| formula | symmetry | case | functional | remark | theoretical E_gap [eV] | experiment |
|---|---|---|---|---|---|---|
| monoclinic Sn₂Pd₇InAu₂ | Cm, #8 | 20 GPa | r2SCAN+SOC | - | 0.00 | - |
| ferruccite (sodium tetrafluoroborate) | - | +2.4% [001] uniaxial strain, lateral dimensions fixed | HSE06@PBE | - | 10.22 | - |
| trigonal Ti₃SbO₂ | P3̄m1, #164 | 6 GPa | r2SCAN+SOC | - | 0.00 | - |
| orthorhombic Mo₅Hf | Cmmm, #65 | - | HSEsol+SOC | - | 0.00 | - |
| tetragonal LuLiCl₄ | I4₁/a, #88 | +1.2% (100) biaxial strain | hybrid DFT (HSE06) | - | 6.23 | - |
| monoclinic Mo₄ZrHfO₁₆ | C2, #5 | 20 GPa | GLLB-SC | - | 4.69 | - |
| tetragonal SnPb₂SiSb₄ | I4̄, #82 | 1.5 GPa | HSE12 | - | 0.00 | - |
| tetragonal Al₂Rh₃Fe | P4/mmm, #123 | -0.8% (001) biaxial strain | vdW-DF-cx+SOC | - | 0.00 | - |
| Cd2HgS3 | P3m1 | - | hybrid DFT (HSE06) | - | 1.05 | - |
| orthorhombic ordered Cd₀.₅Zn₀.₅Te | Amm2, #38 | - | hybrid DFT (HSE06) | - | 0.00 | - |
| monoclinic WP₄ | C2/c, #15 | - | r2SCAN+rVV10 | - | 0.00 | - |
| KLaSn2O6 | P4/mmm | - | hybrid DFT (HSE06) | - | 3.15 | - |
| Re3Ge | Pm-3n | - | PBEsol+SOC | - | 0.00 | - |
| orthorhombic CuMoO₄ (copper molybdate) | Cmcm, #63 | +2.4% [100] uniaxial strain | hybrid DFT (HSE06) | - | 3.45 | - |
| PbZrN2 | I-42d | - | DFT-PBEsol | doubtful: the gap is so narrow that the bands may be crossed or inverted | 0.07 | - |
| In4Al3As4P3 | R3m | at 1.5 GPa | TASK | - | 1.66 | - |
| hexagonal Zr₈Y | P6/mmm, #191 | - | DFT-PBEsol | - | 0.00 | - |
| tetragonal Sn₃Ge₃Se₅Te | P4mm, #99 | - | GW (G0W0 from r2SCAN) | - | 0.33 | - |
| TiNi2Al | Fm-3m | -1.6% biaxial strain in the (001) plane | DFT-PBEsol | - | 0.00 | unstrained TiNi2Al (Heusler, Fm-3m): band gap 0 eV (a metal, no gap) |
| Co2Si | Fm-3m | - | hybrid DFT (HSE06) | - | 0.00 | Co2Si (Pnma): band gap 0 eV (metallic, no gap) |
| rhombohedral AlBiO₃ | R3m, #160 | - | DFT (r2SCAN) | - | 3.13 | - |
| Pd3Ni4 | Immm | - | DFT-PBEsol | - | 0.00 | - |
| WReS2Se2 | P3m1 | - | mBEEF | - | 0.00 | - |
| BaPbMnO4 | I4mm | - | PBEsol+DMFT | - | 0.91 | - |
| orthorhombic Ag₂CoSc₃ | Cmmm, #65 | - | HISS | - | 0.00 | - |
| C6H6IN | P21/m | - | r2SCANh | - | 4.45 | - |
| hexagonal NiMnSi | - | - | DFT (LDA) | - | 0.00 | - |
| Ba2Sr2SiGeS8 | Pm | - | ωB97X | - | 8.47 | - |
| monoclinic SnGeSi₇C₃ | Cm, #8 | -4.5% (001) biaxial strain | hybrid DFT (HSE06) | - | 0.00 | - |
| trigonal Bi₅SbS₄Te₅ | P3m1, #156 | - | r2SCAN+D3(BJ) | - | 0.35 | - |
| CoPdAu2Sn4 | C2/m | - | vdW-DF-C09 | - | 0.00 | - |
| Ni | Fm-3m | -1.5% uniaxial strain along [111] | r2SCAN+SOC | - | 0.00 | unstrained Ni (Fm-3m): band gap 0 eV (a metal, no gap) |